Computed values

* amorphous InGaZnO4 of low density (4.75 g/cm³), O atom (bonded to 3 In at 2.06 to 2.10 Å), defect-free, quenched sample 1: r²SCAN with semicore states (remark: such values missed their lab check; a learned potential made the glass) C_Q(¹⁷O) 3.84 MHz